Computed values

Compound & Case & Theory & Remark & Result \\
\hline
monoclinic-phase (001) HfO$_{2}$ on top of a-SiO$_{2}$ & model's 62 O atoms bonded to two Si in the amorphous SiO2 in a stack & PBEsol on HSE06 geometries & atoms' shifts narrowly missed their lab check; one small model of the interface; includes this model's interface dipole & mean initial-state O 1s binding-energy shift (relative to the mean line inside the monoclinic HfO2) 0.11 eV; lowest initial-state O 1s binding-energy shift (relative to the mean line inside the monoclinic HfO2) -0.33 eV; highest initial-state O 1s binding-energy shift (relative to the mean line inside the monoclinic HfO2) 0.75 eV \\
gas-phase reaction ZrCl3(OEt) → ZrHCl3 + MeCHO & - & ωB97M-V//PBE0-D3(BJ) & not checked against measurements & enthalpy change of the reaction at 298 K 267.0 kJ/mol; ΔG$_{r}$ at 298 K and 1 bar 219 kJ/mol; ΔG$_{r}$ at 500 K and 1 bar 183 kJ/mol; ΔG$_{r}$ at 700 K and 1 bar 148 kJ/mol \\